Simulation summary

harmonic transition-state theory on optB88-vdW//rev-vdW-DF2 run on the reaction Al(CH3)2Cl* → Al(CH3)2* + Cl* on Al/Sc-terminated Al3Sc(111) precovered with 4.3 N(CH3)2 per nm², 1.16 nm² cell (remark: the same calculation in rev-vdW-DF2 missed its lab check on clean surfaces' barriers; the barrier may be far too high, as the path may not begin at the reactant's lowest pose; the surface itself rearranges; the layer rearranges into a higher form than its reference, and a lower one may exist; a lower path, on which other bonds change too, may exist; any barrier to entering the layer is left out; may be too fast, as any rise to the separated fragments isn't counted) finished: log10 of the reaction probability per collision from the gas (300 °C, if the layer doesn't block it) = -7.1
harmonic transition-state theory on RPBE//rev-vdW-DF2 run on the reaction Ru(cymene)(chd)* → Ru(cyclo[CH2CHCHCHCHCH])(cymene)* + H* on Ru(10-15) precovered with 0.6 cymene per nm², 1.69 nm² cell, chd: 1,3-cyclohexadiene, cymene: p-cymene (remark: the barrier may be far too high, as the path may not begin at the reactant's lowest pose; the layer rearranges into a higher form than its reference, and a lower one may exist; the search may have missed a lower arrangement of the layer; may be too fast, as any rise to the separated fragments isn't counted) finished: log10 of the reaction probability per collision from the gas (300 °C, if the layer doesn't block it) = -3.5
harmonic transition-state theory on optB88-vdW//rev-vdW-DF2 run on N2O* → N2* + O* on acac-precovered Mo(110) (2.3 acac/nm²), 1.75 nm² cell, acac: acetylacetonate (remark: the same calculation in rev-vdW-DF2 missed its lab check on clean surfaces' barriers; the layer has a lower arrangement that the search missed; the layer rearranges into a higher form than its reference, and a lower one may exist) finished: log10 of the reaction probability per collision from the gas (300 °C, if the layer doesn't block it) = 0.0
harmonic transition-state theory on optB88-vdW//rev-vdW-DF2 run on the reaction AlH3(N(CH3)3)* → AlH2(N(CH3)3)* + H* on Al-terminated γ-TiAl(110) precovered with 6.6 I per nm², 1.37 nm² cell (remark: the same calculation in rev-vdW-DF2 missed its lab check on clean surfaces' barriers; the surface itself rearranges; the layer rearranges into a higher form than its reference, and a lower one may exist; may include a further rebuilding of the surface; any barrier to entering the layer is left out; no saddle was found on the path; may be too fast, as any rise to the separated fragments isn't counted) finished: log10 of the reaction probability per collision from the gas (300 °C, if the layer doesn't block it) = 0.0
harmonic transition-state theory on r2SCAN+rVV10//rev-vdW-DF2 run on reaction Ir(EtCp)(cod)* → Ir(cod)* + (EtCp)* on Ir(211) precovered with 1.1 (EtCp) per nm², 1.82 nm² cell, cod: 1,5-cyclooctadiene (remark: the same calculation in rev-vdW-DF2 missed its lab check on clean surfaces' barriers; the barrier may be far too high, as the path may not begin at the reactant's lowest pose; the layer rearranges into a higher form than its reference, and a lower one may exist; the search may have missed a lower arrangement of the layer; the path may rise further; any barrier to entering the layer is left out; only an estimate, as no saddle converged; may be too fast, as any rise to the separated fragments isn't counted) finished: log10 of the reaction probability per collision from the gas (300 °C, if the layer doesn't block it) = 0.0
harmonic transition-state theory on RPBE//rev-vdW-DF2 run on splitting of surface-bound NiCl2 into adsorbed NiCl and one chlorine adatom on the silicon-terminated (111) face of NiSi2 precovered with 7.8 hydrogen atoms per square nanometer, 1.15 nm² cell (remark: the layer rearranges into a higher form than its reference, and a lower one may exist) finished: log10 of the reaction probability per collision from the gas (300 °C, if the layer doesn't block it) = 0.0
harmonic transition-state theory on rev-vdW-DF2 run on N2H4* → NH2NH* + H* on Rh(111) precovered with 3.0 PF3/nm², 1.01 nm² cell (remark: this method missed its lab check on clean surfaces' barriers; any barrier to entering the layer is left out) finished: log10 of the reaction probability per collision from the gas (300 °C, if the layer doesn't block it) = 0.0
harmonic transition-state theory on rev-vdW-DF2 run on HI* dissociation to H* + I* on Si-terminated NbSi2(10-12) at a preadsorbed F density of 7.8 nm⁻², 1.53 nm² cell (remark: this method missed its lab check on clean surfaces' barriers; the layer has a lower arrangement that the search missed; the barrier may be too high, as the path starts above the reactants' lowest state; the surface itself rearranges; counts from the reactant's rearranged layer; the top may be too high, as its layer is in a higher form than the reactant's; any barrier to entering the layer is left out) finished: log10 of the reaction probability per collision from the gas (300 °C, if the layer doesn't block it) = -4.2